Computed values

ordered PdGe0.125Si0.875 [Pm], on the lattice of Ni8GeSi7 by DFT-PBE → mean NN distance 2.341 Å, average Pd-site bond length (10 nearest neighbors) 2.508 Å
MgAl [R-3m], +1.5% uniaxial strain along [1-100], other dimensions held by DFT-PBEsol → mean NN distance 2.975 Å, smallest first-neighbour distance of magnesium 2.975 Å, longest Mg–neighbour distance in the first coordination sphere 3.069 Å
Nb2SnMoS8, two-dimensional (2D) nanosheet by DFT-PBE → mean NN distance 2.461 Å, geometric thickness (center to center of the outermost atoms) 3.188 Å, unit-cell parameter a 6.984 Å, unit-cell edge length b 11.45 Å, average Sn-site bond length (6 nearest neighbors) 2.621 Å
TiV2NbO8 [Pmmm], +1.6% uniaxial strain along [100], other dimensions held by DFT-PBE → mean NN distance 1.988 Å, smallest first-neighbour distance of oxygen 1.978 Å, longest O–neighbour distance in the first coordination sphere 2.002 Å
W3MoS6Se2 [P3m1], +3% uniaxial strain along [11-20], other dimensions held by PBE+D3(BJ) → mean NN distance 2.425 Å, smallest first-neighbour distance of tungsten 2.404 Å, longest W–neighbour distance in the first coordination sphere 2.540 Å
CoAg [P-6m2], on the lattice of CoCu by DFT-PBE → mean NN distance 2.492 Å, average Ag-site bond length (12 nearest neighbors) 2.532 Å
ScAl4BN6 [P3m1], on the lattice of GaAl4BN6 by DFT-PBE → mean NN distance 1.814 Å, average Sc-site bond length (4 nearest neighbors) 2.010 Å
CuSn3O4 [P4mm], +1.6% biaxial strain in the (001) plane, other dimensions held by r2SCAN+D3(BJ) → mean NN distance 2.133 Å, smallest first-neighbour distance of tin 2.223 Å, longest Sn–neighbour distance in the first coordination sphere 2.248 Å
CdZn2S3 [R3], +2% biaxial strain in the (0001) plane, other dimensions held by DFT-PBE → mean NN distance 2.418 Å, smallest first-neighbour distance of zinc 2.368 Å, longest Zn–neighbour distance in the first coordination sphere 2.457 Å
Cd2ZnTe3 [I-4m2], -3% uniaxial strain along [001], other dimensions held by DFT-PBEsol → mean NN distance 2.701 Å, smallest first-neighbour distance of cadmium 2.768 Å, longest Cd–neighbour distance in the first coordination sphere 2.773 Å
Sb2S3, sheet, +0.8% biaxial strain in its plane by DFT-PBE → mean NN distance 2.517 Å, geometric thickness (center to center of the outermost atoms) 6.589 Å, smallest first-neighbour distance of antimony 2.489 Å, longest Sb–neighbour distance in the first coordination sphere 2.796 Å
PdTa2S3Se3, sheet, +4.8% uniaxial strain in its plane, at right angles to a shortest lattice vector, other dimensions held by DFT-PBE → mean NN distance 2.484 Å, geometric thickness (center to center of the outermost atoms) 3.657 Å, smallest first-neighbour distance of selenium 2.500 Å, longest Se–neighbour distance in the first coordination sphere 3.464 Å
CdHgSbF [P-6m2], on the lattice of CdHgAsF by PBE+D3(BJ) → mean NN distance 2.569 Å, average Sb-site bond length (5 nearest neighbors) 2.628 Å
Hf2SSe2Te, sheet, +1.6% biaxial strain in its plane by DFT-PBEsol → mean NN distance 2.630 Å, geometric thickness (center to center of the outermost atoms) 3.405 Å, smallest first-neighbour distance of hafnium 2.530 Å, longest Hf–neighbour distance in the first coordination sphere 2.888 Å
chalcopyrite BeSiN2 [I-42d], +1.6% uniaxial strain along [001], other dimensions held by DFT-PBEsol → mean NN distance 1.760 Å, smallest first-neighbour distance of beryllium 1.777 Å, longest Be–neighbour distance in the first coordination sphere 1.777 Å
Ge2MoCrTe6, two-dimensional (2D) nanosheet, -2% biaxial strain in its plane by DFT-PBE → mean NN distance 2.615 Å, geometric thickness (center to center of the outermost atoms) 3.585 Å, smallest first-neighbour distance of germanium 2.419 Å, longest Ge–neighbour distance in the first coordination sphere 2.617 Å